DFT results

* Te$_4$As$_3$PSe$_2$ (space group Cm): rVV10 (remark: doubtful: the cell and its end members may not have kept one structure) mixing energy relative to Te$_2$As$_2$Se and Te$_2$P$_2$Se in the R-3m structure 1.253 meV per atom
* Te$_2$AsPSe (space group C2/m): B1WC (remark: doubtful: it includes the strain energy of another functional's geometry) mixing energy relative to Te$_2$As$_2$Se and Te$_2$P$_2$Se in the R-3m structure 8.076 meV per atom